Calculated properties

PW6B95-D3(BJ)//ωB97X-D3(BJ) run on gas-phase formation of Ta(CH3O)Cl4 and HCl from TaCl5 and CH3OH by protonolysis (remark: the same calculation in ωB97M-V missed its lab check on transition metals' reaction enthalpies) finished: 298 K reaction enthalpy = -33.3 kJ/mol
one-shot HSE06 on r2SCAN+rVV10 orbitals and geometries run on freestanding (110)-oriented HfO2 thin film 6 cation layers thick, cut from the ferroelectric orthorhombic Pca2_1 phase, without surface passivation, polar axis along [001] (remark: this method missed its lab check; the k-mesh can miss a band edge) finished: IE from the bulk valence band edge (two-face mean) = 7.00 eV
r2SCAN+rVV10 run on H-covered Si(001)-2×1, strained by −3.0% in its plane, reaction Sn (second layer) + Si (top layer) → Sn (top layer) + Si (second layer) (direct exchange between the top two layers; the two bonded atoms swap places directly, with no adatom or vacancy to help), 2.22 nm² cell finished: ZPE correction to the barrier = -0.08 eV, ΔE_ZPE of the reaction = -0.03 eV
rev-vdW-DF2 run on CoSi2 (space group Fm-3m), (210) surface, outer planes as cut: Si2/Co/Si2/Co at depths of 0.0/0.6/1.2/1.8 Å (remark: not checked against measurements) finished: γ_surf (at mid-range chemical potentials) = 1.95 J/m², γ_surf (Si-poor limit) = 1.99 J/m², γ_surf (Si-rich limit) = 1.91 J/m²
r²SCAN run on Al at the (21-31) twin boundary in hcp Ru, one solute atom per 0.93 nm² (remark: not checked against measurements; the host has moments that may be an artifact) finished: free surface segregation energy E_seg (bulk Ru substitutional reference, most stable site on either fracture surface, exothermic negative) = -1.47 eV
r2SCAN on HSE06 geometries run on cubic diamond (C), substitutional Cl, charge +1, spin 1, about C2v symmetry, nucleus: C with 4 C at 1.48 to 1.56 Å, 1.48 Å from the atom with the most spin, mean of 2 alike (remark: in a test radical the isotropic part was over 25% off the all-electron value) finished: ¹³C Fermi contact term a = -6.56 MHz, ¹³C anisotropic hyperfine parameter b (A∥ = a + 2b) = -0.42 MHz
HSE06 on r2SCAN geometries run on amorphous multicomponent oxide with In, Ga and Zn cations in a mole ratio of 3:1:1, In atom (neighbours O at 2.06, 2.13, 2.14, 2.16 and 2.31 Å; nearest metal Zn at 3.05 Å; 4.32 Å from the defect) at an O vacancy (charge +1; the missing O was bonded to 2 In and 2 Zn; nearest metals Zn at 1.7 Å, In at 2.1 Å, Zn at 2.3 Å, In at 2.4 Å and In at 3.8 Å) (remark: a learned potential made the glass; it may ionize in a larger cell; this form is never the stable one in HSE06) finished: N_s↑ − N_s↓ in the atom's PAW sphere = 0.003 electrons, p contribution to the atom's net spin in its projector augmented-wave (PAW) sphere = 0.002 electrons, spin-up minus spin-down d occupation in the atom's PAW sphere = 0.001 electrons
r2SCAN ΔSCF run on cubic Y2O3 (space group No. 206), F incorporated on the O sublattice neighboring a missing O atom, charge +1, atom: F with 4 Y at 2.35 to 2.41 Å and 4 O at 2.83 to 2.89 Å, part of the defect (remark: such values missed their lab check, which had only other elements) finished: F 1s XPS chemical shift vs. F on the O site (q = +1) = -0.28 eV, initial-state contribution to the F 1s core-level shift relative to substitutional F on the O site in charge state +1 = -0.08 eV, F 1s XPS shift due to final-state effects (referenced to fluorine substituting for oxygen in the +1 charge state) = -0.20 eV
HSE run on YZn12 (space group No. 139), after r2SCAN structural relaxation finished: G/A (ballistic) across (001) = 0.590 ×10¹⁵ S/m², G/A (ballistic) across (100) = 0.380 ×10¹⁵ S/m², G/A (ballistic) across (110) = 0.400 ×10¹⁵ S/m², G/A (ballistic) across (101) = 0.549 ×10¹⁵ S/m², G/A (ballistic) across (111) = 0.521 ×10¹⁵ S/m²
B3LYP-D4/C-PCM run on the second transition state in the aqueous oxidation of the Ge-H bond of Ge(SiH3)2(OH)-H (a cluster model of SiGe) by HO2⁻, 3 further explicit waters, etchant at 1 mol/L, multistep oxidation; at this point: H-O forms, Ge-H breaks and O-O breaks finished: length of the Ge–H bond to the leaving group = 1.656 Å, imaginary frequency (absolute value) = 861 cm⁻¹
rev-vdW-DF2 run on one titanium atom incorporated on the aluminum sublattice of RuAl at 2.1 Å below the Al/Ru-terminated (110) face (remark: this method missed its lab check on pure metals) finished: E_f(Ti_Al) with respect to solid Ti and Al = -0.67 eV, seg. energy (ref. like site at depth 4.2 Å, negative favors this site) = -0.04 eV
r2SCAN+rVV10//rev-vdW-DF2 run on reaction 2 RuAl(s) + Al(C2H5)3(g) → Ru2Al3(s) + 9/4 C(s) + 15/4 CH4(g) (remark: this method missed its lab check, putting depositions too far uphill) finished: reaction energy (electronic) = -3.25 eV, reaction Gibbs energy at 200 °C with all gaseous species at partial pressures of 1 bar = -4.70 eV, reaction Gibbs energy at 300 °C with all gaseous species at partial pressures of 1 bar = -4.97 eV, reaction Gibbs energy at 400 °C with all gaseous species at partial pressures of 1 bar = -5.23 eV
ωB97M-V/SMD//B3LYP-D4 with no outer waters run on [B(C2H4NO2)(OH)3]⁻ in aqueous solution, tetrahedral, singlet, ligand bound by 1 amine N; ligand, in any protonation state: glycinate finished: Wiberg index of the boron–amine nitrogen bond = 0.53, minimum boron–hydroxide Wiberg bond index = 0.82, max. WBI(B–OH) = 0.86
PBEsol on HSE06 geometries run on 4H-SiC (space group P63mc), B on Si's site next to interstitial C, 4H polytype, charge 0, spin 1/2, on the hexagonal site of Si, about Cs symmetry, nucleus: C with 1 C at 1.52 Å and 3 Si at 1.84 to 1.94 Å, 1.52 Å from the atom with the most spin finished: ¹³C Fermi contact term a = -15.9 MHz, ¹³C anisotropic hyperfine parameter b (A∥ = a + 2b) = -1.38 MHz, spin-up minus spin-down electron count in the atom's Voronoi cell = 0.022 electrons
PBEsol ΔSCF on r2SCAN geometries run on monoclinic HfO2(010) between TiN(001) electrodes with 3.7 more O per nm², O atom (bonded to 1 Ti at 1.96 Å and 2 Hf at 2.02 to 2.04 Å; 0.1 Å from the defect's centre; 1.9 Å into the monoclinic HfO2(010) from the electrode's outer plane) at an O vacancy (2.0 Å into the monoclinic HfO2(010) from the electrode's outer plane) in a stack (remark: atoms' shifts narrowly missed their lab check; one small model of the interface; includes a wider rearrangement of the stack; atoms move off their sites; the defect has rebonded away from its first site; the shift's zero is unsure by a few tenths of an eV) finished: O 1s binding energy minus its mean over atoms 3 to 5.5 Å from the metal in monoclinic HfO2(010) without the defect = -0.24 eV, O 1s core-level shift in the initial-state approximation, referenced to the average over sites 3–5.5 Å from the metal in defect-free m-HfO2(010) = 0.04 eV, final-state term of ΔE_B(O 1s) relative to the mean E_B at 3–5.5 Å from the metal in defect-free monoclinic HfO2(010) = -0.28 eV
rev-vdW-DF2 run on H/Ge(100)-(2×1) at 1 ML coverage (one H on each dimerized Ge), band of the symmetric C-H stretch of CH3 bonded to N (6 modes per cell) at the reacting site after the step Ge-H* + Hf(NMe2)4 → Ge-Hf(NMe2)3* + HNMe2, A_cell = 1.3 nm² (remark: the product may have lower forms) finished: average length of the bonds undergoing the stretching vibration = 1.109 Å